rhodium monovacancy on the mixed aluminum–rhodium termination of CsCl-type RhAl(110), ideal cut / RPBE + transition-state theory with r2SCAN vibrations (remark: the same calculation in r2SCAN missed its lab check on pure metals' adatoms) / log10 of the defect's own diffusion coefficient in cm²/s at 300 °C (along [001]): -18.7 / log10 of the surface mass-transport diffusivity δD in cm³/s at 100 °C (along [001], stoichiometric crystal): -48.6 / log10 of the surface mass-transport diffusivity δD in cm³/s at 300 °C (along [001], stoichiometric crystal): -35.1 / log10 of the surface mass-transport diffusivity δD in cm³/s at 400 °C (along [001], stoichiometric crystal): -31.4
gas-phase reaction Li(dmae) → Li + dmae, dmae: 2-dimethylaminoethoxo / CCSD(T)//PBE0-D3(BJ) (remark: not checked against measurements) / bond dissociation enthalpy at 298 K: 428.1 kJ/mol
missing oxygen atom in amorphous In-Ga-Zn oxide with In, Ga and Zn in the atomic ratio 1:4:1, 174-atom sample no. 1 / HSE06 + transition-state theory with r2SCAN prefactors (remark: a learned potential made the glass; not checked against measurements; corrected for the glass's own relaxation; a lower path may be missing) / log10 of the defect's diffusivity in cm²/s (charge +2, at 100 °C): -33.2 / log10 of the defect's diffusivity in cm²/s (charge +2, at 200 °C): -26.8 / log10 of the defect's diffusivity in cm²/s (charge +2, at 300 °C): -22.6 / log10 of the defect's diffusivity in cm²/s (charge +2, at 400 °C): -19.7
clean RuAl(110) surface, surface Ru atom (bonded to 6 Al and 4 Ru, and to N of the adsorbate; 0.1 Å above the adsorbate-free surface's top heavy atom) beside intact adsorbed aniline, coverage 1.00 per nm² / r2SCAN on r2SCAN+rVV10 geometries / Bader charge of Ru (ground state): -1.52 e / Bader charge of Ru (with the core hole, counting its charge): -1.40 e
Y–La pair (neutral atoms, isolated), lowest electronic state found, relative to the separate atoms / scalar-relativistic CCSD(T) (remark: not checked against measurements) / interaction energy (1.5 Å apart): 39.99 eV / interaction energy (1.6 Å apart): 27.03 eV / interaction energy (1.8 Å apart): 11.87 eV / interaction energy (2 Å apart): 4.107 eV / interaction energy (2.2 Å apart): 0.524 eV / interaction energy (2.4 Å apart): -0.900 eV
Mo (molybdenum) in #229, interstitial O paired with Al substituting for Mo, 108-site supercell, 3.34 Å apart, sharing 2 host neighbours, O beside 4 Mo / DFT (r2SCAN) (remark: not checked against measurements; the interaction reaches far, so further shells and periodic images may matter) / binding energy (positive if they attract): 0.135 eV
180° polarization domain wall on (11-20) in wurtzite-structure CuBr, the armchair inversion boundary, at -3% biaxial strain across the polar axis / DFT (PBEsol) (remark: not checked against measurements) / change in polarization across the wall: 68.8 μC/cm²
HfZrO4 (HZO) in #7, hafnium-site vacancy, polar orthorhombic phase, Hf and Zr in alternate (001) planes, charge -2, atom: O with 1 O at 1.48 Å and 1 Zr at 2.13 Å, 1.7 Å from the defect / r2SCAN ΔSCF (remark: such values missed their lab check) / core-level O 1s binding-energy shift (relative to the same site in the perfect crystal): 1.12 eV / core-level O 1s binding-energy shift (relative to the mean over O's sites in the perfect crystal): 0.90 eV / initial-state part of the O 1s shift (relative to the same site in the perfect crystal): 1.01 eV / final-state (screening) part of the O 1s shift (relative to the same site in the perfect crystal): 0.11 eV